First-principles data

| Crystal | Space group | Case | Theory | Remark | Result |
|---|---|---|---|---|---|
| Cl dopant at the coincidence-site-lattice interface between Ir(111) and two stacked graphene sheets | - | 1 solute atom/0.83 nm², supercell matching 13:16 surface cells, rotation θ = 13.9°, ε(graphene) = -0.5%, -0.5% | r2SCAN+rVV10 | not checked against measurements; an idealized interface, with no sites tried inside the graphene | surface segregation energy, substitutional solute in bulk Ir to the Ir fracture surface, negative if bound -6.38 eV |
| CH3CHC(O)CHCCHC* dissociation to CH2CHC(O)CHCCHC* + H* at the (0001) surface of ruthenium | - | - | harmonic transition-state theory on rev-vdW-DF2 | this method missed its lab check on barriers | log10 of the forward rate coefficient in s⁻¹ at 200 °C 10.3; log10 of the forward rate coefficient in s⁻¹ at 300 °C 10.8; log10 of the forward rate coefficient in s⁻¹ at 400 °C 11.1; lg(k_rev/s⁻¹) at 300 °C, site-normalised, unit coverages 5.3 |
| MoF5* + Zn* -> MoF4* + ZnF* on Mo (110) | - | - | optB88-vdW//rev-vdW-DF2 | this method puts whole depositions too far uphill | ΔEr (each adsorbed species calculated separately) -0.33 eV |
| the gas-phase dissociative electron attachment e⁻ + CoCl(NH2) → CoCl + NH2⁻ | - | - | PBE0-D3(BJ)//ωB97X-D3(BJ) | not checked against measurements | thermochemical onset at 0 K 2.84 eV |
| gas-phase reaction TaCl4(OH) → TaCl3(OH) + Cl | - | - | r2SCAN-D4//PBE0-D3(BJ) | - | bond dissociation enthalpy at 298 K 383.7 kJ/mol |
| clean Si(001)-2x1 | - | reaction GeH4(g) → GeH3* + H* (dissociative adsorption; GeH3 goes to the Ge atom and H to the Si atom) at neighbouring atoms of two dimers in one row (bare Si and bare Ge), 2.36 nm² supercell | transition-state theory on RPBE//r2SCAN+rVV10 | r2SCAN+rVV10 missed its lab check on barriers; a state with two lone dangling bonds may have a lower, spin-polarized form | log10(rate/s⁻¹) per free site from the gas at 1 Torr, 400 °C -1.3; log10(rate/s⁻¹) per free site from the gas at 1 Torr, 600 °C -0.3; log10(rate/s⁻¹) per free site from the gas at 1 Torr, 800 °C 0.4; log10(rate/s⁻¹) per free site from the gas at 1 Torr, 1000 °C 0.9 |
| HCl-mediated Al–N bond scission in the AlN model cluster Al(OH)2(H2O)-NHAl(OH)2(H2O) in water | - | 1 M pre-complexed etchant, +3 explicit H2O, new metal-ligand bond forms first | r2SCAN-D4/SMD//B3LYP-D4 | this method missed its lab check; the change with temperature is unreliable; the metal has fewer neighbors than in many solids, so may react far more easily than its film; the metal may hold too few waters; ωB97M-V's barriers on metals are below measured ones; forms with a further bridge, which can be much lower, were left out | log10 of the Eyring rate constant per bond (s⁻¹) at 80 °C and 1 M preassociated etchant 4.7 |
| gas-phase dissociative electron attachment e⁻ + GeH3(iBu) → GeH2(iBu) + H⁻ | - | - | B2GP-PLYP-D3(BJ)//ωB97X-D3(BJ) | not checked against measurements | thermochemical onset at 0 K 3.00 eV |
| Br⁺ fragment ion production via e⁻ + AlF2Br → AlF2 + Br⁺ + 2e⁻ in the gas phase | - | - | PBE0-D3(BJ)//ωB97X-D3(BJ) | not checked against measurements | thermochemical onset at 0 K 15.92 eV |
| gas-phase dissociative ionization e⁻ + InH2(NHtBu) → InH(NHtBu) + H⁺ + 2 e⁻ | - | - | PBE0-D3(BJ)//ωB97X-D3(BJ) | not checked against measurements | thermochemical onset at 0 K 16.55 eV |
| B2 NiAl | Pm-3m | Sc on Al's site | RPBE | not checked against measurements | isotropic elastic dipole (positive for lattice expansion) 7.4 eV |
| AlN (wurtzite), Ca content 8.33% and Hf content 8.33% of cation sites | - | (0001) film, equibiaxial strain +1%, one SQS realization (Al40Ca4Hf4N48), single polarization domain | LDA | not checked against measurements | stress-form piezoelectric constant (e33) 2.19 C/m2; stress-form piezoelectric constant (e31) -0.67 C/m2; stress-form piezoelectric constant (e15) -0.31 C/m2; effective piezoelectric stress coefficient e31,f of a clamped film -1.73 C/m2 |
| gas-phase reaction Zr(NMe2)3(NEtMe) → Zr(NMe2)2(NEtMe) + NMe2 | - | - | r2SCAN-D4//PBE0-D3(BJ) | not checked against measurements | bond dissociation enthalpy at 298 K 344.4 kJ/mol |
| F-terminated bixbyite In2O3(111) (fluorinated, 3.4 bridging F nm⁻²) with an additional 3.4 HF nm⁻² adsorbed | - | reaction HF(g) → HF(surface, split or whole), 1.78 nm² supercell | rev-vdW-DF2//r2SCAN+rVV10 | not checked against measurements; a rebuilt layer, which a real surface needn't reach | integral reaction energy at this coverage, averaged from zero coverage -1.09 eV; mean reaction energy between 2.3 nm⁻² and this coverage -1.12 eV |
| Si-doped Al Σ5 (310)[001] symmetric tilt grain boundary (fcc) | - | solute concentration at the boundary of 1 atom/1.01 nm² | PBEsol | only its sign in r2SCAN was checked against measurements | solute-induced change in the work of separation per solute atom in the Rice-Wang model, lowest-energy site on either fracture surface (negative = embrittling) -0.17 eV |
| rock salt Al0.83Sc0.17N with compensating vacancies on 2.08% of the cation sites and compensating vacancies on 2.08% of the N sites | - | unstressed, disorder represented by a single Al39Sc8N47 quasirandom cell | LDA | the same calculation in r2SCAN+rVV10 missed its lab check | relative energy with respect to the wurtzite phase 54.1 meV per formula unit |
| 0.25 ML O(fcc)/Ir(111)-(2×2) | - | surface O atom (bonded to Ir, and to C of the adsorbate; 0.8 Å above the adsorbate-free surface's top heavy atom) beside intact adsorbed hexafluoroacetylacetone (enol), surface concentration Γ = 0.98 nm⁻² | r2SCAN on r2SCAN+rVV10 geometries | a bond of the surface opens | ground-state QTAIM charge of O -1.09 e; Bader charge on O in the core-hole state, including the charge of the hole -0.70 e |
| tetragonal BaTiO3 | P4mm | interstitial C | HSE06 | the perfect host is probably unstable at 0 K; a lower state may be missing; the host's gap is unsure; this method missed its lab check | (2+/4+) defect level above the top of the valence band 2.91 eV; (2+/4+) defect level below the bottom of the conduction band 0.46 eV |
| (101)-oriented alpha-cristobalite SiO2 with 4.9 Q3 Si-OH surface sites per nm² | - | band of the Si-O stretch of OH bonded to Si (mixed with the motion of the slab's own bonds; 2 modes per cell) at the reacting site after the step O-MoCl4* + H2O → O-MoCl3(OH)* + HCl (earlier: MoCl5 binds at O-H and loses Cl as HCl), 1.6 nm² surface cell | rev-vdW-DF2 | the product may have lower forms | mean length of the bonds involved in the stretch 1.644 Å |
| P-doped silica glass (PSG, atomic P/Si = 1/8, Si32P4O74 supercell) | - | reaction P=O + H2O → P(OH)-OH of one molecule with one P=O bond, at one 1.45 Å P=O bond of the attacked PO4 unit, selected for low transition-state energy, the doubly bonded O bound to 1 P | r2SCAN+rVV10 | the glass is a bond-switching model | zero-point energy correction to the pre-reaction complex energy (relative to the free gas and the empty glass) 0.11 eV; zero-point energy (ZPE) contribution to the transition state energy, referenced to the isolated molecule and the empty glass 0.00 eV; zero-point energy correction to the reaction energy (relative to the free gas and the empty glass) 0.13 eV |
| gas-phase dissociation CF3OCHF2⁻ (in loosely held pieces) → CF3O + CHF2⁻ | - | parent molecule: difluoromethyl trifluoromethyl ether | ωB97M-V//ωB97X-D3(BJ) | not checked against measurements | E_diss at 0 K 4.19 eV |
| gas-phase ion-pair formation e⁻ + SiH2Me2 → SiHMe2⁺ + H⁻ + e⁻ | - | - | B2GP-PLYP-D3(BJ)//ωB97X-D3(BJ) | not checked against measurements | thermochemical onset at 0 K 10.04 eV |
| amorphous In-Zn-O with In:Zn = 2:1 | - | O atom (of a hydroxyl; neighbours Zn at 1.98 Å (which has 4 O), Zn at 2.15 Å (5 O), In at 2.30 Å (5 O); H at 0.968 Å; 0.97 Å from the defect) at interstitial H (charge -1; as a hydroxyl; nearest metals Zn at 2.3 Å, Zn at 2.5 Å, In at 2.7 Å, In at 2.9 Å and In at 2.9 Å) | HSE06 on r2SCAN geometries | such values missed their lab check; a learned potential made the glass; it may ionize in a larger cell; metals trap two of the electrons, and in HSE06 such forms are almost never as stable as charge +1; includes a lasting rearrangement of the glass | ¹⁷O quadrupole coupling constant (C_Q) -6.36 MHz; electric field gradient asymmetry parameter 0.34 |
| In-doped Si (Fd-3m, 3.12 at.% substitutional In, 1.5×10²¹ cm⁻³) | - | neutral dopants in a periodic supercell, undoped r2SCAN lattice parameters, without SOC | r2SCAN | not checked against measurements | Fermi level position below the valence band maximum 0.344 eV; EC − EF 0.925 eV |
| vertical stack of monolayer PtSe2 (top) and polar monolayer CuInP2Se6 (bottom) | - | √3×√3/1×1 supercell, twist angle 30°, polar layer strained to match, its polarization pointing toward PtSe2, which is on its Cu side | rev-vdW-DF2 with spin-orbit coupling | not checked against measurements | Ev(PtSe2) − Ev(polar layer) 0.105 eV; valence-band maximum (VBM) energy of PtSe2 aligned to the vacuum beneath the polar layer -5.743 eV; conduction-band offset (CBO) of PtSe2 with respect to the polar layer 0.189 eV; conduction band minimum of PtSe2 relative to the vacuum level below the polar layer -4.623 eV |
| zinc monoxide | - | manganese atom occupying a zinc lattice site (MnZn), minimum-energy configuration at every charge state | HSE06 | not checked against measurements | CTL (+2/+1) referenced to the valence band edge, cell volume changed hydrostatically by -1.5% 0.145 eV; CTL (+2/+1) referenced to the valence band edge, cell volume changed hydrostatically by +1.5% 0.241 eV; (+2/+1) charge transition level above the VBM at -2% biaxial strain in the (001) plane 0.045 eV; (+2/+1) charge transition level above the VBM at +2% biaxial strain in the (001) plane 0.274 eV; defect level E(+2/+1) − Ev in the most stable orientation, uniaxially stressed along [100] to -1% strain 0.164 eV; defect level E(+2/+1) − Ev in the most stable orientation, uniaxially stressed along [100] to +1% strain 0.195 eV |
| aqueous [Mn(NO3)(OH)(H2O)4] | - | octahedral, sextet, ligand bound by 1 O; ligand, in any protonation state: nitrate | ωB97M-V/SMD//B3LYP-D4 with no outer waters | - | Wiberg index of the manganese–oxygen bond to the ligand 0.12; Mn-OH bond order (Wiberg) 0.34; Mn–OH2 Wiberg bond index 0.13 |
| AlCl3 adsorbed on amorphous InGaZnO4 with 6.9 OH per nm² | - | coverage 0.86 per nm², intact | RPA@PBEsol//r2SCAN+rVV10 | not checked against measurements; one small patch, and a learned potential made the glass; counts from the monomer, though the vapour can be largely dimers; the surface is metastable, as it has a lower form; a bond of the surface opens | binding energy to the surface (negative if bound) -2.57 eV |
| Si-Ge bond oxidation in an aqueous medium with H2O2 as the oxidizing agent (SiGe represented by a Si(GeH3)3-GeH3 cluster) | - | with 3 extra water molecules treated explicitly, 1 mol L⁻¹ etchant, oxidation via a multistep mechanism | ωB97M-V/SMD//B3LYP-D4 | this method missed its lab check | Gibbs free energy of the reactant complex relative to the separated reactants at 25 °C 28.8 kJ/mol; Gibbs free energy of the first transition state (Si-O bond formation and 2 H transfers) relative to the separated reactants at 25 °C 110.8 kJ/mol; relative Gibbs energy of the intermediate adduct (25 °C, separated reactants taken as zero) 110.2 kJ/mol; Gibbs free energy of TS2 (Ge–O bond formation, Si–Ge and O–O bond cleavage) relative to the separated reactants at 25 °C 135.3 kJ/mol; G(product complex) − G(separated reactants) at 25 °C -381.0 kJ/mol |
| CoSi2(111) without adsorbates, its outer trilayer consisting of one Co plane between two Si planes | - | C atom (bonded to H and 2 C, and to Si of the surface) of intact adsorbed MgCp2, surface concentration Γ = 0.91 nm⁻² | r2SCAN on r2SCAN+rVV10 geometries | partly dissociated, with a bond stretched by over 18% | ground-state QTAIM charge of C -0.40 e; Bader charge on C in the core-hole state, including the charge of the hole -1.32 e; Bader electron gain ΔN of the adsorbate in response to core ionization (overestimates the transferred charge) 0.56 |
| elemental silicon | - | substitutional zinc neighboring the carbon interstitial (Zn_Si–C_i), charge -1, spin 1/2, about C2v symmetry, nucleus: Si with 4 Si at 2.33 to 2.36 Å, 3.19 Å from the atom with the most spin, mean of 4 alike | r2SCAN on HSE06 geometries | a lower, rearranged state exists | net spin within the atom's Voronoi cell 0.030 electrons |
| Cl⁺ fragment ion production via e⁻ + IrFCl2 → IrFCl + Cl⁺ + 2e⁻ in the gas phase | - | - | r2SCAN-D4//ωB97X-D3(BJ) | not checked against measurements | thermochemical onset at 0 K 15.79 eV |